First-principles data

cubic IrAl (space group Pm-3m), chemical (antisite) disorder, degree of long-range order η = 0.91, 1 for perfect order, 0 for a random alloy / DFT-PBEsol (remark: a cell changed shape, which a film might not allow) / typical nearest-neighbor distance d(Al–Al): 2.89 angstrom / typical nearest-neighbor distance from Al to Ir: 2.54 angstrom / typical nearest-neighbor distance d(Ir–Ir): 2.93 angstrom